DFT results

formula, symmetry, system, lab value, functional, E_form [eV atom⁻¹]
ThCd3, "P63/mmc, no. 194", -, -, r2SCAN meta-GGA, -0.19
KZnAs, "P63/mmc, no. 194", -, -, HSE06 hybrid DFT, -0.55
ZnAl2Te4, I-4, -, -, r2SCAN meta-GGA, -0.58
BaAg2GeS4, "I-42m, no. 121", -, -, HSE06 hybrid DFT, -0.91
Li2Zn2Mo3O12, Pnma, -, -, r2SCAN+U, -2.03
Ti3SnO8, Cmmm, -, -, r2SCAN meta-GGA, -2.94
CdInSbTe, R3m, -, -, r2SCAN+rVV10, -0.34
Ta8N10H, "P4, no. 75", treated as non-magnetic, -, r2SCAN meta-GGA, -1.14
BaAg2Al3, "P6/mmm, no. 191", -, -, r2SCAN meta-GGA, -0.26
LuGa(BO3)2, "R-3, no. 148", -, -, r2SCAN meta-GGA, -2.83
Ba12CoRu3O28, P1, -, -, r2SCAN meta-GGA, -1.96
Nb4O5, "Cmmm, no. 65", -, -, r2SCAN+rVV10, -2.44
double perovskite Ba2MgUO6, -, -, formation enthalpy -3245.9 kJ/mol (298.15 K), r2SCAN+rVV10, -3.37
CdGaPS, "R3m, no. 160", -, -, r2SCAN meta-GGA, -0.63
PrCuGe, "P-6m2, no. 187", -, -, r2SCAN meta-GGA, -0.70
NbRe, "Cmmm, no. 65", -, -, r2SCAN meta-GGA, -0.21